{"formula": "bare Si(100), with buckled dimers (p(2×2))", "case": "surface Si atom (bonded to 3 Si, and to Al of the adsorbate; 0.3 Å below the adsorbate-free surface's top heavy atom) beside intact adsorbed Al(NMe2)3, coverage 0.85 per nm²", "xc": "HSE06 ΔSCF on r2SCAN+rVV10 geometries", "remark": "its lab check passed, but had no case like this", "Si 2p3/2 BE (vs. E_vac of the adsorbate-free surface, one-point calibration to experiment) [eV]": 104.05, "Si 2p3/2 CLS relative to the substrate component [eV]": -0.24}